DFT results

We ran HSE06 on TaVW4Mo2 (space group P-4m2) (remark: doubtful: it includes the strain energy of another functional's geometry) and found that its formation energy from the elements is -0.10 eV/atom. We ran PBEsol on NbPd6Ga (space group P4/mmm) (on the lattice of NbNi6Ga) and found that its electronic DOS in a window of about ±0.2 eV centered on the Fermi energy is 0.170 states/eV per atom. We ran CHGNet 0.3.0 (machine-learned potential) on tetragonal barium dioxide (space group I4/mmm) (-1.5% uniaxial strain along [110]) and found that its strain energy is 1.432 meV atom⁻¹ and its stress along the uniaxial loading direction (positive for tension) is -1.551 GPa. When Co3Ir3Ni2Si4 (space group I-42m) is calculated with PET-OMat-S (machine-learned potential), the V/N is 13.5 A^3/atom.